First-principles data

Formula & Case & Method & Result \\
\hline
Ir(001) on Ni2Si(210) (Co2Si structure) & - & r2SCAN+rVV10 & metal–substrate distance 1.62 Å \\
Sn substituting for Ge or Si at the Ge/Si(111) heterointerface & at a coverage of 1.95 × 10¹⁴ atoms cm⁻² & DFT-HSE06 & site energy w.r.t. the main interface site (substitutional, bulk-like Si) 0.07 eV; E(Si site, 3rd atomic layer of Si) − E(main interface site) 0.06 eV; total energy with the impurity replacing Si in the first atomic layer of Si minus that with it at the main interface site 0.00 eV; site energy w.r.t. the main interface site (substitutional, bulk-like Ge) 0.10 eV \\